With r2SCAN meta-GGA, we obtain for As$_{3}$HgMgPSn$_{2}$ (No. 1) ((001) biaxial strain, ε = +0.75%) a distance from magnesium to the furthest atom in its first coordination sphere of 2.631 Å and an ε$_{zz}$ (z normal to the (001) plane) of -0.881 %.
Calculations on L12 Ag$_{3}$Mg with r2SCAN meta-GGA (remark: doubtful) yield an average Fermi velocity of 12.80 10⁵ m/s.
With rMS-RPBEl, we obtain for intermetallic Mg$_{6}$AgSn (No. 123) a cell volume per atom of 21.8 Å³ per atom.
Calculations on the indium gallium aluminum phosphide InGa$_{3}$Al$_{2}$P$_{6}$ (No. 156) with WC yield a hole effective mass (harmonic mean over directions) of 0.323 m0.